r²SCAN+rVV10 predicts that Sc₂SbTe (P4/mmm) has a mean Bader basin volume V_Bader of Sc of 12.3 Å^3, a mean Bader basin volume V_Bader of Sb of 38.5 Å^3 and a mean Bader basin volume V_Bader of Te of 37.2 Å^3.
r²SCAN+rVV10 gives C₁₂H₁₆Br₂N₄NiO₄ (P2₁/c) a mean Bader basin volume V_Bader of N of 14.5 Å^3, a mean Bader basin volume V_Bader of H of 4.4 Å^3, a mean Bader basin volume V_Bader of Ni of 8.9 Å^3, a mean Bader basin volume V_Bader of C of 9.7 Å^3, a mean Bader basin volume V_Bader of O of 17.4 Å^3 and a mean Bader basin volume V_Bader of Br of 39.1 Å^3.
r²SCAN+U predicts that ZnMnTi₂O₆ (R3) has a mean Bader basin volume V_Bader of Zn of 9.0 Å^3, a mean Bader basin volume V_Bader of Mn of 9.7 Å^3, a mean Bader basin volume V_Bader of Ti of 6.9 Å^3 and a mean Bader basin volume V_Bader of O of 12.3 Å^3.
r2SCAN predicts that Sc₆MnZn₅ (Immm) has a mean Bader basin volume V_Bader of Sc of 12.5 Å^3, a mean Bader basin volume V_Bader of Mn of 25.2 Å^3 and a mean Bader basin volume V_Bader of Zn of 24.9 Å^3.
r²SCAN+U predicts that NiFeNbO₄F₂ (Pm) has a mean Bader basin volume V_Bader of Ni of 8.8 Å^3, a mean Bader basin volume V_Bader of Fe of 7.7 Å^3, a mean Bader basin volume V_Bader of Nb of 9.0 Å^3, a mean Bader basin volume V_Bader of O of 12.7 Å^3 and a mean Bader basin volume V_Bader of F of 12.3 Å^3.
r2SCAN gives PaFeSi₂ (Pnma) a mean Bader basin volume V_Bader of Pa of 19.9 Å^3, a mean Bader basin volume V_Bader of Fe of 12.7 Å^3 and a mean Bader basin volume V_Bader of Si of 15.8 Å^3.
r2SCAN predicts that Hf₅MoZn₄ (P4/mmm) has a mean Bader basin volume V_Bader of Hf of 16.3 Å^3, a mean Bader basin volume V_Bader of Mo of 21.6 Å^3 and a mean Bader basin volume V_Bader of Zn of 19.0 Å^3.
r²SCAN+rVV10 gives CaSc2Se4 (P2/m) a mean Bader basin volume V_Bader of Ca of 13.6 Å^3, a mean Bader basin volume V_Bader of Sc of 10.7 Å^3 and a mean Bader basin volume V_Bader of Se of 35.0 Å^3.
r2SCAN gives SrRh₂Sb₂ (P4/nmm) a mean Bader basin volume V_Bader of Sr of 18.6 Å^3, a mean Bader basin volume V_Bader of Rh of 22.1 Å^3 and a mean Bader basin volume V_Bader of Sb of 23.9 Å^3.
r2SCAN gives HfTiN (P3m1) a mean Bader basin volume V_Bader of Hf of 17.4 Å^3, a mean Bader basin volume V_Bader of Ti of 12.2 Å^3 and a mean Bader basin volume V_Bader of N of 11.8 Å^3.
r2SCAN gives LiGaO₂ (Pna2₁) a mean Bader basin volume V_Bader of Li of 3.0 Å^3, a mean Bader basin volume V_Bader of Ga of 8.7 Å^3 and a mean Bader basin volume V_Bader of O of 15.6 Å^3.
r2SCAN predicts that Ti3TaMn (C2/m) has a mean Bader basin volume V_Bader of Ti of 13.0 Å^3, a mean Bader basin volume V_Bader of Ta of 22.7 Å^3 and a mean Bader basin volume V_Bader of Mn of 17.0 Å^3.